First-principles data

formula & space group & case & method & remark & result \\
\hline
interstitial O in amorphous In-Zn oxide (In:Zn = 1:1) & - & at a site where it rests at charge 0 as a peroxide ion, with O bonded to Zn at 2.08 Å, In at 2.18 Å, and O bonded to Zn at 1.96 Å, In at 2.19 Å, Zn at 2.36 Å & r2SCAN & a learned potential made the glass; not checked against measurements, and a related check on crystals missed; a single hole may be bound too weakly; one site in one model & U_eff 0.06 eV \\
beta-Si$_{3}$N$_{4}$ & - & defect pair of B replacing Si and P replacing Si, lowest-energy configuration for each charge state & HSE06 & the supercell may bias an open shell's anisotropy; not checked against measurements & shift of the defect formation energy on -1.5% hydrostatic volume change, q = +1, Fermi level pinned at the valence band maximum -241 meV; shift of the defect formation energy on +1.5% hydrostatic volume change, q = +1, Fermi level pinned at the valence band maximum 230 meV; strain-induced shift in formation energy under -2% in-plane biaxial strain on (001), q = +1, E$_{F}$ = E$_{VBM}$ -381 meV; formation enthalpy change of the defect in charge state +1 with uniaxial loading along [100] to -1% strain, preferred orientation, Fermi energy at the valence-band edge -58 meV; formation enthalpy change of the defect in charge state +1 with uniaxial loading along [100] to +1% strain, preferred orientation, Fermi energy at the valence-band edge 43 meV \\
SmAlO$_{3}$ (hexagonal, 4H polytype) & - & no external stress & r²SCAN+rVV10 & not checked against measurements; the 4H hexagonal cell's phonons weren't tested & total energy with respect to the perovskite phase 527.0 meV per formula unit \\
amorphous In-Ga-Zn oxide (In:Ga:Zn = 1:1:4) & - & O atom (bonded to 1 Ga and 2 Zn; 2.92 Å from the defect) at interstitial H (charge -1; as H on metal; nearest metals Zn at 1.7 Å, In at 1.8 Å, Zn at 2.6 Å, Ga at 3.2 Å and Zn at 3.2 Å) & r2SCAN & not checked against measurements; a learned potential made the glass; usually not the lowest form at this charge; without the cell's charged background, about 0.2 eV higher per unit of positive charge; with the core hole its sign may differ & initial-state O 1s binding energy relative to the average for oxygen in the defect-free film -0.42 eV; O 1s binding energy shift without final-state effects, relative to the same atom in the absence of the defect 0.05 eV \\
bare Ru(0001) versus amorphous HfO2 with 6.7 OH per nm² & - & initial uptake of tetrakis(dimethylamido)hafnium after the inhibitor butanal (100 Pa; a full layer wherever it stays), precursor at 10 Pa & transition-state theory on rev-vdW-DF2//r²SCAN+rVV10 (no better than guessing on published processes) & this method missed its lab check on sticking probabilities; first steps on ideal surfaces, not a film's selectivity; one patch of a glass that a learned potential made; this approach missed its lab check on selectivity; uptake on HfO2 is rough; uptake on Ru(0001) may be too high & log10 of the ratio of the uptake rate on Ru(0001) to that on HfO$_{2}$ at 150 °C -18.0; log10 of the ratio of the uptake rate on Ru(0001) to that on HfO$_{2}$ at 250 °C -16.6; log10 of the ratio of the uptake rate on Ru(0001) to that on HfO$_{2}$ at 350 °C -15.4 \\
stack of α-In2Se3-type Ga2Se3 (fourfold side down), α-In2Se3-type Ga2Se3 (fourfold side down) and α-In2Se3-type Ga2Se3 (fourfold side up) (bottom to top) in AbBcA BcCaB CbAaC stacking & - & stacking listed bottom to top, anions in uppercase & rev-vdW-DF2 with spin-orbit coupling & not checked against measurements; rough, as the gap is nearly or fully closed & atom-averaged electrostatic potential of layer 2 minus that of layer 1 (counting from the bottom) -868.9 mV; atom-averaged electrostatic potential of layer 3 minus that of layer 2 (counting from the bottom) 74.3 mV \\
bilayer-stepped 4H-SiC(0001) surface covered with adsorbed hydrogen & - & band of the Si-H stretch of SiH bonded to three C (one mode per cell) at the reacting site before the step H* + H* → H2(g) (at an atom of a step's edge and the lower terrace's nearest (C-H and Si-H); with very narrow terraces), cell area 2.6 nm² & PBEsol & - & vibrational frequency in the harmonic approximation 2095 cm-1 \\
bare W(110) & - & O atom (in C8H10O2Ru; bonded to C, and to 2 W of the surface) of reacted tricarbonyl(2,3-dimethylbutadiene)ruthenium (split into C8H10O2Ru (on W) and CO (on W)), coverage 0.88 per nm² & RPBE ΔSCF on r²SCAN+rVV10 geometries & not checked against measurements; other products may be lower & O 1s XPS chemical shift with respect to O bound to C in gas-phase Ru(DMBD)(CO)$_{3}$, aligned to the vacuum level by adding the adsorbate-free surface's work function -3.01 eV \\
wurtzite AlN with In on 16.7% of the cation sites & - & (0001) film at -1% biaxial strain, one quasi-random Al40In8N48 cell & r²SCAN+rVV10 & not checked against measurements & basal-plane static dielectric constant at fixed strain 8.23; clamped static relative permittivity along the c axis 9.59 \\
wurtzite ZnO & P6$_{3}$mc & defect pair of an O-site vacancy and an interstitial H atom, N↑ − N↓ equivalent to 1 μB at q = +2 and 0 μB at q = +1, higher-lying local minimum at q = +1 & HISS + one-dimensional multiphonon theory with HSE06 coupling & one charge is never the lowest (negative U); the pair isn't bound at some charges; near or past the s-wave limit, so it only shows fast capture; such values missed their lab check badly, and real capture can be far faster & direct multiphonon electron capture cross-section at 300 K, charge state +2 5.7e-14 cm² \\
C54 TiSi2 & Fddd & Li on Ti's site & r2SCAN & not checked against measurements & relaxation volume 0.9 Å^3; strain derivative of the formation energy under tensile biaxial strain in the (001) plane 20 meV/%; slope of defect formation energy vs. axial tensile strain, uniaxial stress in the [100] direction 31 meV/% \\
amorphous In-Ga-Zn oxide (In:Ga:Zn = 4:2:3) & - & O atom (bonded to 2 In and 2 Ga; 2.98 Å from the defect) at an O vacancy (charge 0; the missing O was bonded to 1 In, 1 Ga and 1 Zn; nearest metals Ga at 1.5 Å, Zn at 1.6 Å, In at 2.1 Å, In at 3.2 Å and In at 3.4 Å) & HSE06 on r²SCAN geometries & such values missed their lab check; a learned potential made the glass; the sign means little, as η is near 1 & ¹⁷O quadrupolar coupling constant C_Q 2.48 MHz \\
O-deficient Al-doped monoclinic Hf$_{0.5}$Zr$_{0.5}$O$_{2}$ (P21/c), 6.25% of cations replaced by Al, 1.56% of O sites vacant to balance the dopant and 3.12% more vacant and uncompensated & - & relaxed lattice parameters and positions (zero stress), one Hf$_{15}$Zr$_{15}$Al$_{2}$O$_{61}$ SQS, no configurational averaging & r2SCAN & not checked against measurements & computed band gap E$_{g}$ (counting any defect levels) 1.16 eV \\
InGaZnO4 & P2/m & interstitial F, Ga and Zn ordered in rows, charge 0, spin 1/2, about Cs symmetry, nucleus: Ga with 4 O at 1.81 to 1.86 Å, 1.81 Å from the atom with the most spin & PBEsol on HSE06 geometries & the isotropic part lacks core polarization & gallium-69 contact hyperfine constant -50.1 MHz; ⁶⁹Ga anisotropic hyperfine parameter b (A∥ = a + 2b) 1.90 MHz \\
a-InGaZnO (In:Ga:Zn = 5:1:6) & - & Zn atom (neighbours O at 1.97, 1.98 and 2.12 Å; H at 1.60 Å; nearest metal Zn at 2.59 Å; 1.6 Å from the defect) at interstitial H (charge -1; as H on metal; nearest metals Zn at 1.6 Å, Zn at 1.7 Å, In at 2.7 Å, In at 3.4 Å and Ga at 3.6 Å) & r²SCAN ΔSCF & not checked against measurements; a learned potential made the glass; usually not the lowest form at this charge; includes a lasting rearrangement of the glass; without the cell's charged background, about 0.2 eV higher per unit of positive charge & Zn 2p XPS binding energy shift vs. the mean over Zn atoms in the defect-free film 0.19 eV \\
the gas-phase dissociative ionization e⁻ + FeBr(CO)4 → FeBr(CO)3⁺ + CO + 2 e⁻ & - & - & B2GP-PLYP-D3(BJ)//ωB97X-D3(BJ) & not checked against measurements & 0 K thermochemical threshold energy 9.69 eV \\
gaseous Ta(NEt)F3 & - & name: (ethylimido)trifluorotantalum & ωB97X-D3(BJ) & - & Hirshfeld charge q(Ta) 0.93 e; Hirshfeld charge on the ethylimido ligand -0.23 e; Hirshfeld partial charge on each fluorine atom -0.23 e \\
the gas-phase reaction [Ca(OH)2]2 → 2 Ca(OH)2 & - & - & r²SCAN-D4//PBE0-D3(BJ) & not checked against measurements & ΔH$_{diss}$ at 298 K 252.7 kJ/mol \\
SF$_{6}$ adsorbed on H-terminated Si(100)-(2×1) with one H per dimer atom & - & coverage 0.85 per nm², reacted: split into SF4 (unbound) and 2 × F (on Si), 2 S-F bonds opened & r²SCAN+rVV10 & not checked against measurements; other products may be lower & E$_{ads}$ for reactive adsorption from the gas phase (negative if exothermic) -3.63 eV \\
pseudomorphic Cu on Nb(110) & - & - & r²SCAN+rVV10 & - & lower principal misfit strain (positive if stretched) (against its own fcc (111)) 6.8 %; higher principal misfit strain (positive if stretched) (against its own fcc (111)) 30.8 %; pseudomorphic biaxial strain against a bcc (110) layer at unchanged atomic volume (positive if stretched) 16.5 % \\
dissociative electron capture by gaseous VO$_{2}$Cl to give VOCl + O⁻ & - & - & PBE0-D3(BJ)//ωB97X-D3(BJ) & not checked against measurements & 0 K thermochemical threshold energy 3.68 eV \\
the aqueous cleavage of the Si-O bond of Si(CH3)2(OH)-OSi(OH)3 (a cluster model of a low-k organosilicate) by water & - & 3 further explicit waters, in pure water, associative path & PBE0-D3(BJ)/SMD//B3LYP-D4 & this method missed its lab check; the change with temperature is unreliable & log10 of the Eyring rate constant per bond (s⁻¹) in pure water at 80 °C -7.5; log10 of the Eyring rate constant per bond (s⁻¹) in pure water at 160 °C -5.6 \\
substrate-free HfO$_{2}$ film 3 cation layers thick, cut parallel to the (101) plane of the tetragonal P42/nmc crystal & - & clean slab, indexed to a 3.6 × 3.6 × 5.2 Å bulk cell & PBEsol on r²SCAN+rVV10 geometries & not checked against measurements & surface formation energy (mean of both faces) 1.23 J m⁻²; excess energy over the monoclinic bulk crystal (space group P21/c) 707.6 meV per cation; relative energy of the parent bulk polymorph, referenced to bulk monoclinic P21/c 134.8 meV per cation; absolute difference in E$_{vac}$ between the top and bottom surfaces 0.00 eV \\
pristine TiN(100) & - & reaction Ru(tmm)(CO)3 → Ru(tmm)(CO)2* + CO* (Ru(tmm)(CO)3 = tricarbonyl(trimethylenemethane)ruthenium) at a full inhibitor layer of butanethiol (bound by BuSH → C4H9S* + ½ H2; 5.6 per nm²), less one molecule per cell,, 1.78 nm² slab cell, gas phase at 10 Pa & transition-state theory on optB88-vdW//r²SCAN+rVV10 & not checked against measurements; a structure isn't fully relaxed; an upper limit; from a constrained structure, not a true saddle; the final products' energy is unknown; the inhibitors move aside, over an unknown barrier; the reference layer relaxed to a lower form; the true top may be higher; with estimated vibrations & log10(r$_{net}$ / s⁻¹) per site at 150 °C, competing reactions neglected -28.0; log10(r$_{net}$ / s⁻¹) per site at 250 °C, competing reactions neglected -23.1; log10(r$_{net}$ / s⁻¹) per site at 350 °C, competing reactions neglected -19.7 \\
Ta impurity at the (10$\bar{1}$1) symmetric tilt boundary with [1$\bar{2}$10] tilt axis in hexagonal close-packed Ru & - & Γ = 1/0.66 atoms/nm² & PBEsol & the same calculation in r2SCAN missed its lab check & segregation energy at the most stable site, relative to a substitutional site in bulk Ru (negative = favorable segregation) -0.40 eV \\
α-cristobalite SiO2(101) with 4.9 single silanols per nm² & - & reaction O-Si(nPr)Cl2* + H → O-Si(nPr)Cl* + HCl (ligand's removal by a hydrogen atom; following O-H* + Si(nPr)Cl3 → O-Si(nPr)Cl2* + HCl; the grafted Si is bonded to one O of the surface), 1.63 nm² cell & ωB97M-V//r²SCAN+rVV10 & not checked against measurements & reactant adsorption energy (negative if bound) 0.03 eV; overall reaction energy, from separated reactants to separated products 0.55 eV; reaction energy to the adsorbed product state, referenced to the separated reactants, before desorption 0.26 eV; ΔE$_{des}$ of the gaseous product 0.29 eV \\
bare Co(0001) & - & surface Co atom (bonded to 9 Co, and to Mo of the adsorbate; 0.1 Å below the adsorbate-free surface's top heavy atom) beside intact adsorbed MoO2Cl2, coverage 1.19 per nm² & r²SCAN+rVV10 & partly dissociated, with a bond stretched by over 18%; at best metastable, as a reacted form is lower & shortest Co–Co bond length 2.34 angstrom; Co-Co bond length (max) 2.59 angstrom; cobalt–molybdenum bond distance to the adsorbate 2.36 angstrom \\
tetragonal (P42/nmc) HfO2 with Al on 6.25% of the cation sites and compensating vacancies on 1.56% of the O sites & - & clamped to the polar phase's (111) plane at -3% biaxial strain, in its own lowest orientation, one quasi-random Hf30Al2O63 cell & r²SCAN+rVV10 & not checked against measurements; the tetragonal cell is distorted, and is tetragonal only on average & mean electronic dielectric constant 4.55 \\
γ-InSe & R3m & interstitial Si atom & r²SCAN+rVV10 with HSE06 band edges & a lower state may be missing & maximum stable charge state 2 e; lowest stable net charge 0.00 e \\
reaction SiCl* + H* → HCl* + Si* on Ru/Si-terminated CsCl-type RuSi(110) & - & - & optB88-vdW//rev-vdW-DF2 & the same calculation in rev-vdW-DF2 missed its lab check & activation energy E$_{a}$ (reference: reactants adsorbed separately) 1.54 eV \\
bare Cu(111) & - & ordered monolayer of the phosphonic acid C4H11O3P (R-PO(OH)2 → RPO3H* + ½ H2, R = butyl) & optB88-vdW on rev-vdW-DF2 geometries & not checked against measurements; a small difference, which magnifies errors & reaction energy per additional molecule as coverage goes from 3.64 to 4.55 nm⁻² (negative if favourable) -2.2 eV; reaction energy per additional molecule as coverage goes from 4.55 to 5.21 nm⁻² (negative if favourable) -1.4 eV \\
m-ZrO$_{2}$ & - & Si replacing Zr, net spin moment: 1 μB for charge -1, 0 μB for charge -2 & r2SCAN & a lower electronic state was found; one charge would lose its carrier to a band; such values missed their lab check & energy released on relaxing charge state -1 from the equilibrium geometry of charge state -2 to its own 0.97 eV; Huang–Rhys factor S for relaxation in charge state -1 from the geometry of charge state -2 17; effective harmonic phonon energy of the q = -1 potential energy curve in the -1/-2 configuration coordinate diagram 50 meV; energy released on relaxing charge state -2 from the equilibrium geometry of charge state -1 to its own 0.65 eV; Huang–Rhys factor S for relaxation in charge state -2 from the geometry of charge state -1 13; effective harmonic phonon energy of the q = -2 potential energy curve in the -1/-2 configuration coordinate diagram 40 meV \\